{"compound": "K2ZnO2", "space_group": "Ibam", "method": "derived from HSE06, and from the study of self-trapping (r²SCAN, with the carrier's self-interaction removed)", "computed energy gap minus the level depth of the self-trapped hole polaron [eV]": 2.52}
{"compound": "Br2Na4O", "space_group": "I4/mmm, No. 139", "method": "derived from HSE06, and from the study of self-trapping (r²SCAN+rVV10, with the carrier's self-interaction removed)", "computed energy gap minus the level depth of the self-trapped hole polaron [eV]": 1.97}
{"compound": "BeLiN", "space_group": "P21/c, No. 14", "method": "derived from HSE06, and from the study of self-trapping (r²SCAN, with the carrier's self-interaction removed)", "computed energy gap minus the level depth of the self-trapped hole polaron [eV]": 2.91}
{"compound": "malayaite (CaO5SiSn)", "method": "derived from HSE06, and from the study of self-trapping (r²SCAN+rVV10, with the carrier's self-interaction removed)", "computed energy gap minus the level depth of the self-trapped hole polaron [eV]": 3.07}
{"compound": "Br6Na3Sc", "space_group": "P-31c, No. 163", "method": "derived from HSE06, and from the study of self-trapping (r²SCAN+rVV10, with the carrier's self-interaction removed)", "computed energy gap minus the level depth of the self-trapped hole polaron [eV]": 2.43}
{"compound": "Br3RbSn", "space_group": "Pnma, No. 62", "method": "derived from HSE06, and from the study of self-trapping (r²SCAN+rVV10, with the carrier's self-interaction removed)", "computed energy gap minus the level depth of the self-trapped hole polaron [eV]": 1.42}
{"compound": "Ba2Cd(BO3)2", "space_group": "C2/m", "method": "derived from HSE06, and from the study of self-trapping (r²SCAN, with the carrier's self-interaction removed)", "computed energy gap minus the level depth of the self-trapped hole polaron [eV]": 3.19}